r2SCAN predicts that a vacancy of O in bixbyite In2O3 (Ia-3) (charge +2) (remark: such values missed their lab check, which had only other elements) has an initial-state chemical shift of the indium 3d binding energy for one atom 2.3 Å from the centre of the defect, referenced to the perfect lattice of 1.14 eV, an initial-state In 3d core-level binding-energy shift relative to the perfect crystal (single atom 2.4 Å from the defect center, lower value of the 2 inequivalent sites at that distance) of 0.98 eV, an initial-state In 3d core-level shift (CLS, binding-energy scale) from pristine bulk for one atom in the shell 2.4 Å from the defect center, higher in value of the shell's 2 site classes of 1.17 eV and an initial-state chemical shift of the indium 3d binding energy for one atom 2.5 Å from the centre of the defect, referenced to the perfect lattice of 1.05 eV.

ωB97M-V//ωB97X-D3(BJ) predicts that the gas-phase dissociative electron attachment e⁻ + GaH(OMe) → GaH⁻ + OCH3 (remark: not checked against measurements) has a thermochemical threshold at 0 K of 2.16 eV.

r2SCAN-D4//ωB97X-D3(BJ) gives the gas-phase ion-pair formation e⁻ + InMe2(OSiMe3) → InMe2⁺ + OSiMe3⁻ + e⁻ (remark: not checked against measurements) a thermochemical threshold at 0 K of 7.11 eV.

one-shot HSE06 on r2SCAN+rVV10 orbitals and geometries gives a substrate-free HfO2 film with a thickness of 8 cation layers, cut parallel to the (100) plane of the polar Pca21 crystal (P ∥ c, 2 H2O(ads) per face, 25 Å² cell) (remark: the same calculation in r2SCAN+rVV10 missed its lab check) an E_surf (mean of both faces, relative to the crystal and free H2O at 0 K) of 0.0 J/m2 and a reaction energy per H2O taken up by the bare film (negative if exothermic) of -1.194 eV.

r2SCAN-D4//ωB97X-D3(BJ) gives the gas-phase electron-impact dissociative ionization e + CClBr2 → CBr2⁺ + Cl + 2e (remark: not checked against measurements) a thermochemical threshold at 0 K of 11.69 eV.

HSE06-D3(BJ)//r2SCAN+rVV10 predicts that the ligand transfer F* + BCl3 → Cl* + BFCl2, which hands Cl to a top Al atom (originally bonded to 2 O and 2 F) on amorphous Al2O3 (7.2 F nm⁻²) (lateral cell area of 1.11 nm²) (remark: not checked against measurements; one patch of a glass that a learned potential made; the surface is metastable, as it has a lower form) has an E_ads before reaction (negative = bound) of -0.59 eV, a reaction energy at infinite separation of both reactants and products of -0.42 eV, a reaction energy to the adsorbed products, referenced to the separated reactants, excluding desorption of -0.90 eV and a desorption energy of the volatile product of 0.48 eV.

r2SCAN on r2SCAN+rVV10 geometries predicts that one HF molecule in F-doped silicon oxide (SiOF) with 7 at.% F (amorphous Si36F8O68 model) (at the bottleneck of one simulation cell, within a ring of 8 Si and 8 O, centered 2.23 Å from the nearest atom of the unperturbed glass, shortest contact H···O 1.76 Å) (remark: not checked against measurements; the glass is a bond-switching model) has a permeation barrier (highest point on the lowest-barrier path through the glass, relative to the free gas) of 0.01 eV and a diffusion barrier (highest point on the lowest-barrier path through the glass, relative to the lowest-energy site) of 0.35 eV.

r2SCAN predicts that a Nb dopant on a C site (Nb(C)) in 3C-CSi (q = +3, off-site relaxation to a geometry resembling Nb_i + neighboring vacancy) has a Nb off-site displacement Δr of 1.36 Å.

RPBE gives interstitial N at the Σ9 (221)[1-10] symmetric tilt grain boundary in CsCl-type NiAl (one solute atom per 0.74 nm²) (remark: not checked against measurements) an E_seg,min (bulk interstitial reference in NiAl, negative = bound) of -1.21 eV.

r2SCAN on r2SCAN+rVV10 geometries gives a surface Ir atom (bonded to O and 9 Ir, and to B of the adsorbate; 1.1 Å below the adsorbate-free surface's top heavy atom) beside intact adsorbed BH3 on p(2×2)-O/Ir(111) (0.25 ML, fcc hollow) (at a coverage of 0.98/nm²) (remark: at best metastable, as a reacted form is lower) a ground-state partial charge on Ir from Bader analysis of 0.02 e and an atoms-in-molecules (AIM) charge on Ir with the core vacancy present and its charge counted of -0.14 e.

RPBE on rescaled r2SCAN geometries gives an interstitial S atom (S(i)) in Rh (Fm-3m) (preferred site, S with 6 Rh nearest neighbors, H2S as S source and H2 as by-product) (remark: not checked against measurements) a solution energy E_sol excluding zero-point energy of 2.06 eV and a ΔE_sol (with r2SCAN ZPE correction) of 2.01 eV.

ωB97M-V//ωB97X-D3(BJ) predicts that the gas-phase EI fragmentation pathway SeCl(SH) + e⁻ → Se(SH) + Cl⁺ + 2e⁻ (remark: not checked against measurements) has a thermochemical threshold at 0 K of 15.38 eV.